First-principles data

formula; space group; method; density of states within about 0.4 eV of the Fermi level [states/eV per atom]
Ti₂Mo₂S₇Se; P3m1; DFT-PBE; 0.259